Simulation summary

When an O atom (neighbours Ga at 1.88 Å (which has 4 O), Ga at 1.88 Å (4 O), Ga at 1.89 Å (5 O)) in amorphous In-Ga-Zn oxide (In:Ga:Zn = 2:3:1) (defect-free, quenched sample 3, 1 eV broadening, energy scale calibrated to ZnO's measured peak) is calculated with LAK with a full core hole on r2SCAN geometries (remark: such values missed their lab check; a learned potential made the glass), the photon energy at which the O K-edge absorption cross section first reaches 0.25 Mb is 532.72 eV, the center of mass of the O K-edge XAS spectrum between 528 and 548 eV is 538.82 eV, the 1st peak energy in O K-XANES (of 3 peaks) is 535.1 eV, the absorption peak position E_peak at the O K edge (peak 2 of 3) is 537.0 eV and the energy position of peak 3 of 3 in the O K-edge absorption spectrum is 543.8 eV.
We ran LAK with a full core hole on r2SCAN geometries on an O atom (neighbours Ga at 1.87 Å (which has 4 O), Ga at 1.94 Å (5 O), Ga at 1.96 Å (5 O)) in amorphous In-Ga oxide (In:Ga = 1:5) (defect-free, quenched sample 7, 1 eV broadening, energy scale calibrated to ZnO's measured peak) (remark: such values missed their lab check; a learned potential made the glass) and found that its photon energy at which the O K-edge absorption cross section first reaches 0.25 Mb is 532.50 eV, its center of mass of the O K-edge XAS spectrum between 528 and 548 eV is 538.66 eV, its 1st peak energy in O K-XANES (of 3 peaks) is 534.9 eV, its absorption peak position E_peak at the O K edge (peak 2 of 3) is 540.7 eV and its energy position of peak 3 of 3 in the O K-edge absorption spectrum is 543.1 eV.
When the mean spectrum of 8 random O atoms in In-Zn-O in the amorphous phase (In:Zn at. ratio 2:1) (defect-free quenched configuration #6, spectral broadening 1 eV, measured ZnO peak used as the energy calibration standard) is calculated with r2SCAN with half a core hole (remark: such values missed their lab check; a learned potential made the glass), the photon energy at which the O K-edge absorption cross section first reaches 0.25 Mb is 531.50 eV, the center of mass of the O K-edge XAS spectrum between 528 and 548 eV is 538.46 eV, the 1st peak energy in O K-XANES (of 2 peaks) is 533.7 eV and the absorption peak position E_peak at the O K edge (peak 2 of 2) is 537.3 eV.
We ran r2SCAN with half a core hole on the O atom (of those within 4 Å) whose 1s level changes most at an O vacancy (charge +2) in amorphous phase of In-Ga-Zn-O with 3:1:2 cation stoichiometry (remark: such values missed their lab check; a learned potential made the glass; some sites aren't minima in HSE06; some sites include a lasting rearrangement of the glass) and found that its onset energy E_onset of the O K absorption edge at 0.25 Mb (average of 29 site values, 1 eV broadening, calibrated against the measured ZnO peak) is 531.55 eV, its lowest site-resolved O K-edge NEXAFS onset (29 sites, threshold of 0.25 Mb, spectra broadened by 1 eV and calibrated to the experimental peak of ZnO) is 530.35 eV, its highest site-resolved O K-edge NEXAFS onset (29 sites, threshold of 0.25 Mb, spectra broadened by 1 eV and calibrated to the experimental peak of ZnO) is 532.66 eV, its O K-edge onset std. dev. (1σ, 29 sites) is 0.56 eV, its ⟨E_onset⟩ of the O K edge (mean of 6 sites coordinated to 2 In + 1 Ga + 1 Zn, σ_abs = 0.25 Mb, broadening 1 eV, aligned to exp. ZnO peak) is 531.81 eV and its average O K-edge NEXAFS onset energy (5 sites each bonded to 2 In and 2 Zn, 0.25 Mb cross-section criterion, 1 eV broadening, aligned using the experimental ZnO peak) is 531.24 eV.
We ran r2SCAN with a full core hole on an O atom (neighbours In at 2.01 Å (which has 5 O), In at 2.08 Å (5 O), In at 2.59 Å (6 O)) in low-density a-InGaZnO4 model with ρ = 5.53 g·cm⁻³ (defect-free quenched configuration #4, spectral broadening 1 eV, measured ZnO peak used as the energy calibration standard) (remark: such values missed their lab check; a learned potential made the glass) and found that its photon energy at which the O K-edge absorption cross section first reaches 0.25 Mb is 530.42 eV, its center of mass of the O K-edge XAS spectrum between 528 and 548 eV is 538.17 eV, its 1st peak energy in O K-XANES (of 4 peaks) is 532.2 eV, its absorption peak position E_peak at the O K edge (peak 2 of 4) is 535.1 eV, its energy position of peak 3 of 4 in the O K-edge absorption spectrum is 539.1 eV and its O K-edge NEXAFS peak position (4th of 4) is 545.9 eV.
We ran r2SCAN with a full core hole on an O atom (neighbours Ga at 1.85 Å (which has 5 O), In at 2.10 Å (5 O), In at 2.15 Å (6 O), Zn at 2.38 Å (5 O)) in amorphous In-Ga-Zn oxide (In:Ga:Zn = 1:1:2) (defect-free, quenched sample 5, 1 eV broadening, energy scale calibrated to ZnO's measured peak) (remark: such values missed their lab check; a learned potential made the glass) and found that its photon energy at which the O K-edge absorption cross section first reaches 0.25 Mb is 532.22 eV, its center of mass of the O K-edge XAS spectrum between 528 and 548 eV is 538.37 eV, its 1st peak energy in O K-XANES (of 3 peaks) is 534.5 eV, its absorption peak position E_peak at the O K edge (peak 2 of 3) is 537.1 eV and its energy position of peak 3 of 3 in the O K-edge absorption spectrum is 539.3 eV.
When an O atom (neighbours Zn at 1.94 Å (which has 4 O), Zn at 1.95 Å (4 O), Zn at 1.96 Å (4 O), Zn at 2.10 Å (5 O)) in Ga-Zn-O in the amorphous phase (Ga:Zn at. ratio 1:2) (defect-free quenched configuration #3, spectral broadening 1 eV, measured ZnO peak used as the energy calibration standard) is calculated with r2SCAN with half a core hole (remark: such values missed their lab check; a learned potential made the glass), the photon energy at which the O K-edge absorption cross section first reaches 0.25 Mb is 531.87 eV, the center of mass of the O K-edge XAS spectrum between 528 and 548 eV is 538.83 eV, the 1st peak energy in O K-XANES (of 2 peaks) is 537.0 eV and the absorption peak position E_peak at the O K edge (peak 2 of 2) is 545.6 eV.
We ran LAK with a full core hole on r2SCAN geometries on an O atom (neighbours In at 2.06 Å (which has 5 O), In at 2.10 Å (5 O), In at 2.17 Å (5 O); 2.54 Å from the defect) at an O vacancy (charge 0; the missing O was bonded to 3 In and 1 Ga; nearest metals Ga at 1.5 Å, In at 2.2 Å, In at 2.2 Å, In at 2.8 Å and In at 3.6 Å) in amorphous phase of In-Ga-Zn-O with 10:1:1 cation stoichiometry (1 eV broadening applied, energy calibrant: measured ZnO peak) (remark: such values missed their lab check; a learned potential made the glass; the structure isn't a minimum in HSE06; includes a lasting rearrangement of the glass) and found that its photon energy at which the O K-edge absorption cross section first reaches 0.25 Mb is 530.57 eV, its center of mass of the O K-edge XAS spectrum between 528 and 548 eV is 537.96 eV, its 1st peak energy in O K-XANES (of 4 peaks) is 532.2 eV, its absorption peak position E_peak at the O K edge (peak 2 of 4) is 535.8 eV, its energy position of peak 3 of 4 in the O K-edge absorption spectrum is 539.9 eV and its O K-edge NEXAFS peak position (4th of 4) is 543.7 eV.
We ran LAK with a full core hole on r2SCAN geometries on an O atom (neighbours Zn at 1.95 Å (which has 5 O), Zn at 1.97 Å (4 O), Zn at 2.09 Å (4 O), In at 2.12 Å (5 O)) in amorphous phase of In-Ga-Zn-O with 1:4:1 cation stoichiometry (defect-free quenched configuration #4, spectral broadening 1 eV, measured ZnO peak used as the energy calibration standard) (remark: such values missed their lab check; a learned potential made the glass) and found that its photon energy at which the O K-edge absorption cross section first reaches 0.25 Mb is 531.82 eV, its center of mass of the O K-edge XAS spectrum between 528 and 548 eV is 538.74 eV, its 1st peak energy in O K-XANES (of 4 peaks) is 533.7 eV, its absorption peak position E_peak at the O K edge (peak 2 of 4) is 537.7 eV, its energy position of peak 3 of 4 in the O K-edge absorption spectrum is 540.8 eV and its O K-edge NEXAFS peak position (4th of 4) is 542.8 eV.
We ran r2SCAN with half a core hole on an O atom (neighbours Zn at 2.08 Å (which has 4 O), In at 2.15 Å (6 O), In at 2.18 Å (6 O), In at 2.23 Å (6 O); 2.7 Å from the defect) at an O vacancy (charge +2; the missing O was bonded to 1 Ga and 3 Zn; nearest metals Zn at 2.4 Å, Zn at 2.5 Å, Zn at 2.6 Å, Ga at 2.7 Å and In at 3.1 Å) in amorphous phase of In-Ga-Zn-O with 3:2:1 cation stoichiometry (1 eV broadening applied, energy calibrant: measured ZnO peak) (remark: such values missed their lab check; a learned potential made the glass) and found that its photon energy at which the O K-edge absorption cross section first reaches 0.25 Mb is 531.43 eV, its center of mass of the O K-edge XAS spectrum between 528 and 548 eV is 538.30 eV, its 1st peak energy in O K-XANES (of 2 peaks) is 533.1 eV and its absorption peak position E_peak at the O K edge (peak 2 of 2) is 540.1 eV.
When an O atom (neighbours Zn at 1.87 Å (which has 4 O), Zn at 2.01 Å (4 O), Zn at 2.01 Å (4 O), Zn at 2.08 Å (4 O)) in amorphous Ga-Zn oxide (Ga:Zn = 1:1) (defect-free, quenched sample 8, rearranged to a lower form, 1 eV broadening, energy scale calibrated to ZnO's measured peak) is calculated with r2SCAN with half a core hole (remark: such values missed their lab check; a learned potential made the glass), the photon energy at which the O K-edge absorption cross section first reaches 0.25 Mb is 531.90 eV, the center of mass of the O K-edge XAS spectrum between 528 and 548 eV is 539.07 eV, the 1st peak energy in O K-XANES (of 3 peaks) is 534.9 eV, the absorption peak position E_peak at the O K edge (peak 2 of 3) is 538.0 eV and the energy position of peak 3 of 3 in the O K-edge absorption spectrum is 544.3 eV.
When an O atom (neighbours Zn at 1.88 Å (which has 4 O), Zn at 1.91 Å (4 O), Zn at 1.93 Å (4 O); 2.98 Å from the defect) at an O vacancy (charge 0; the missing O was bonded to 2 In, 1 Ga and 1 Zn; nearest metals In at 2.3 Å, In at 2.4 Å, Zn at 2.5 Å, Ga at 3.0 Å and Zn at 3.2 Å) in amorphous phase of In-Ga-Zn-O with 2:1:3 cation stoichiometry (1 eV broadening applied, energy calibrant: measured ZnO peak) is calculated with r2SCAN with a full core hole (remark: such values missed their lab check; a learned potential made the glass), the photon energy at which the O K-edge absorption cross section first reaches 0.25 Mb is 531.66 eV, the center of mass of the O K-edge XAS spectrum between 528 and 548 eV is 538.54 eV, the 1st peak energy in O K-XANES (of 2 peaks) is 534.6 eV and the absorption peak position E_peak at the O K edge (peak 2 of 2) is 542.9 eV.